{"compound": "Co7H", "space_group": "R-3m", "method": "r2SCAN", "total magnetic moment per atom [μ_B/atom]": 0.00}
{"compound": "TiNiGe", "space_group": "P63mc", "method": "r2SCAN", "total magnetic moment per atom [μ_B/atom]": 0.00}
{"compound": "CuY3As2O2", "space_group": "R3m", "method": "r2SCAN+rVV10", "total magnetic moment per atom [μ_B/atom]": 0.00}
{"compound": "V2CuS4", "space_group": "Cm", "method": "r2SCAN", "total magnetic moment per atom [μ_B/atom]": 0.43}
{"compound": "YBiSnO6", "space_group": "I4mm", "method": "r2SCAN+rVV10", "total magnetic moment per atom [μ_B/atom]": 0.00}
{"compound": "Y2IrO5", "space_group": "P-1", "method": "r2SCAN", "remark": "the magnetic order is undecided", "total magnetic moment per atom [μ_B/atom]": 0.12}
{"compound": "Sn3Ta13", "space_group": "Pmmm", "method": "r2SCAN", "total magnetic moment per atom [μ_B/atom]": 0.00}
{"compound": "CoMgS2", "space_group": "I-42d", "method": "r2SCAN+rVV10", "total magnetic moment per atom [μ_B/atom]": 0.00}
{"compound": "SrGa2Se4", "space_group": "I422", "method": "r2SCAN+rVV10", "total magnetic moment per atom [μ_B/atom]": 0.00}
{"compound": "VIn2AsSe6", "space_group": "Pc", "method": "r2SCAN+rVV10", "remark": "the magnetic order is undecided", "total magnetic moment per atom [μ_B/atom]": 0.20}
{"compound": "Bi2SiSe5", "space_group": "R-3m", "method": "r2SCAN+rVV10", "total magnetic moment per atom [μ_B/atom]": 0.00}
{"compound": "TaAs2", "space_group": "P2_1/c", "method": "r2SCAN", "total magnetic moment per atom [μ_B/atom]": 0.00}
{"compound": "rock-salt CsH", "space_group": "Fm-3m", "method": "r2SCAN+rVV10", "total magnetic moment per atom [μ_B/atom]": 0.00}
{"compound": "InLiGe2", "space_group": "P6_3/mmc", "method": "r2SCAN", "total magnetic moment per atom [μ_B/atom]": 0.00}
{"compound": "Ga2Sb2S", "space_group": "R-3m", "method": "rev-vdW-DF2", "total magnetic moment per atom [μ_B/atom]": 0.00}
{"compound": "TaCsS4", "space_group": "Cm", "method": "r2SCAN", "total magnetic moment per atom [μ_B/atom]": 0.00}